{"compound": "2H-aluminium nitride", "system": "complex of an aluminum-site vacancy and a carbon dopant on a nitrogen site, total magnetic moment 0 μB for q = -2 and 1 μB for q = -3, metastable configuration at q = -2", "method": "HSE06", "remark": "the pair isn't bound at some charges; such values missed their lab check", "relaxation energy (charge -2, from the geometry of charge -3) [eV]": 0.62, "Huang Rhys factor (charge -2, from the geometry of charge -3)": 11, "effective phonon energy (charge -2, along the -2/-3 configuration coordinate) [meV]": 45, "relaxation energy (charge -3, from the geometry of charge -2) [eV]": 0.65, "Huang Rhys factor (charge -3, from the geometry of charge -2)": 11, "effective phonon energy (charge -3, along the -2/-3 configuration coordinate) [meV]": 46}
{"compound": "monoclinic hafnium dioxide", "space_group": "P21/c", "system": "complex of a lutetium dopant on a hafnium site and an indium dopant on a hafnium site, N↑ − N↓ equivalent to 0 μB at q = 0 and 1 μB at q = -1", "method": "HSE06", "remark": "one charge is never the lowest (negative U); such values missed their lab check", "relaxation energy (charge -1, from the geometry of charge 0) [eV]": 4.08}
{"compound": "diamond cubic elemental silicon", "space_group": "Fd-3m", "system": "substitutional nickel dopant", "method": "HSE06", "remark": "unreliable, as a larger cell changes the relaxation energy greatly; this method missed its lab check on levels", "relaxation energy (hole capture at charge -1) [eV]": 0.19}
{"compound": "3C-SiC", "space_group": "F-43m", "system": "interstitial C, net spin 1 μB at charge +1 and 2 μB at charge 0", "method": "r2SCAN", "remark": "the spin is unsure; such values missed their lab check", "relaxation energy (charge +1, from the geometry of charge 0) [eV]": 0.43, "Huang Rhys factor (charge +1, from the geometry of charge 0)": 6.4, "effective phonon energy (charge +1, along the +1/0 configuration coordinate) [meV]": 61, "relaxation energy (charge 0, from the geometry of charge +1) [eV]": 0.46, "Huang Rhys factor (charge 0, from the geometry of charge +1)": 6.9, "effective phonon energy (charge 0, along the +1/0 configuration coordinate) [meV]": 61}
{"compound": "alpha-aluminium oxide", "space_group": "R-3c", "system": "complex of an oxygen-site vacancy and a carbon dopant on an oxygen site, N↑ − N↓ equivalent to 1 μB at q = +3 and 0 μB at q = +2", "method": "r2SCAN", "remark": "it has rearranged away from the named sites; one charge is never the lowest (negative U); such values missed their lab check", "relaxation energy (charge +3, from the geometry of charge +2) [eV]": 1.48, "Huang Rhys factor (charge +3, from the geometry of charge +2)": 22, "effective phonon energy (charge +3, along the +3/+2 configuration coordinate) [meV]": 60, "relaxation energy (charge +2, from the geometry of charge +3) [eV]": 1.58, "Huang Rhys factor (charge +2, from the geometry of charge +3)": 24, "effective phonon energy (charge +2, along the +3/+2 configuration coordinate) [meV]": 59}
{"compound": "β-trisilicon tetranitride", "system": "complex of a hydrogen interstitial defect and a silicon-site vacancy, total magnetic moment 0 μB for q = -1 and 1 μB for q = -2, metastable configuration at q = -2", "method": "r2SCAN", "remark": "one charge is never the lowest (negative U); from an extrapolated curve; such values missed their lab check", "relaxation energy (charge -1, from the geometry of charge -2) [eV]": 1.60}
{"compound": "α-quartz silicon(IV) oxide", "system": "technetium dopant on a silicon site, N↑ − N↓ equivalent to 4 μB at q = -1 and 3 μB at q = -2", "method": "r2SCAN", "remark": "such values missed their lab check", "relaxation energy (charge -1, from the geometry of charge -2) [eV]": 1.07, "Huang Rhys factor (charge -1, from the geometry of charge -2)": 37, "effective phonon energy (charge -1, along the -1/-2 configuration coordinate) [meV]": 22, "relaxation energy (charge -2, from the geometry of charge -1) [eV]": 1.06, "Huang Rhys factor (charge -2, from the geometry of charge -1)": 34, "effective phonon energy (charge -2, along the -1/-2 configuration coordinate) [meV]": 24}
{"compound": "germanium-I", "system": "complex of an oxygen interstitial defect and a germanium vacancy, N↑ − N↓ equivalent to 1 μB at q = -1 and 0 μB at q = -2", "method": "HISS", "remark": "such values missed their lab check", "relaxation energy (charge -1, from the geometry of charge -2) [eV]": 0.15, "Huang Rhys factor (charge -1, from the geometry of charge -2)": 11, "effective phonon energy (charge -1, along the -1/-2 configuration coordinate) [meV]": 14, "relaxation energy (charge -2, from the geometry of charge -1) [eV]": 0.14, "Huang Rhys factor (charge -2, from the geometry of charge -1)": 11, "effective phonon energy (charge -2, along the -1/-2 configuration coordinate) [meV]": 13}
{"compound": "β-gallia", "system": "iridium dopant on a gallium site, on Ga bonded to 6 O at 2.00 Å on average, magnetization 1 μB per cell at charge +1 and 0 μB per cell at charge 0", "method": "HISS", "remark": "such values missed their lab check", "relaxation energy (charge +1, from the geometry of charge 0) [eV]": 0.85, "Huang Rhys factor (charge +1, from the geometry of charge 0)": 14, "effective phonon energy (charge +1, along the +1/0 configuration coordinate) [meV]": 53, "relaxation energy (charge 0, from the geometry of charge +1) [eV]": 0.87, "Huang Rhys factor (charge 0, from the geometry of charge +1)": 15, "effective phonon energy (charge 0, along the +1/0 configuration coordinate) [meV]": 53}
{"compound": "wurtzite gallium mononitride", "space_group": "P63mc", "system": "complex of a nitrogen-site vacancy and a germanium dopant on a gallium site, N↑ − N↓ equivalent to 1 μB at q = +1 and 0 μB at q = 0", "method": "HISS", "remark": "such values missed their lab check", "relaxation energy (charge +1, from the geometry of charge 0) [eV]": 0.65, "Huang Rhys factor (charge +1, from the geometry of charge 0)": 18, "effective phonon energy (charge +1, along the +1/0 configuration coordinate) [meV]": 30, "relaxation energy (charge 0, from the geometry of charge +1) [eV]": 0.65, "Huang Rhys factor (charge 0, from the geometry of charge +1)": 18, "effective phonon energy (charge 0, along the +1/0 configuration coordinate) [meV]": 31}